First-principles data

Crystal & Space group & Case & Method & Remark & top zone-centre optical mode [cm-1] \\
\hline
NaAlPb2O6 & R3 & on the lattice of NaFePb2O6 & DFT-r2SCAN & without LO-TO splitting & 598 \\
monoclinic ordered GaP$_{0.4}$As$_{0.6}$ & C2 & lattice parameters set to In$_5$P$_2$As$_3$ values & GFN1-xTB (tight binding) & without LO-TO splitting & 244 \\
K2HOCl & P21/m & +2% uniaxial strain along [001] & r2SCAN+D4 & without LO-TO splitting & 3770 \\
tetragonal Pb$_2$CaBiBr$_2$Cl & P4/mmm & - & DFT (LDA) & without LO-TO splitting & 208 \\